Calculated properties

Calculations on HfSnPtSe3S3 [P1] with BEEF-vdW yield a calculated energy band gap of 1.1 eV. With DFT (LDA), we obtain for Al2CS [I-42d] an effective mass of electrons of 0.32 m_e. With optB86b-vdW, we obtain for Al3RhGa2 [Immm] a D(E) averaged from about 0.2 eV below to about 0.2 eV above E_F of 0.250 states/eV per atom. With DFT (LDA), we obtain for Cd2Zn2S3Se [R3m] a formation energy of -0.7 eV per atom. Calculations on Ta4GaC2P [P-6m2] with MACE-MPA-0 (machine-learned potential) yield a bulk modulus of 226 GPa. Calculations on IrHf₃Zr₂ [R3̄m] (same cell size and shape as Zr₂Ti₃Ir) with DFT-r2SCAN yield a D(E) averaged from about 0.2 eV below to about 0.2 eV above E_F of 0.738 states/eV per atom, a Drude plasma energy ħω_p averaged over directions of 3.665 eV, an ω_p (basal plane) of 3.395 eV, an unscreened plasma frequency along c of 4.153 eV, a directionally averaged resistivity–mean free path product of 15.83 10⁻¹⁶ Ω m² and a ρλ perpendicular to the c-axis of 17.69 10⁻¹⁶ Ω m². Calculations on Pb₂ZnSe₃ [P3̄m1] with DFT-HSE06 yield a calculated energy band gap of 0.3 eV. With GLLB-SC, we obtain for MgBaS₂ [Cmcm] a directional harmonic mean hole mass ⟨1/m_h*⟩⁻¹ of 0.835 m_e.